compound, symmetry, method, average volume per atom [Å3/atom]
half-Heusler TiNiGe, F-43m, MACE-MPA-0+D3(BJ) (machine-learned potential), 15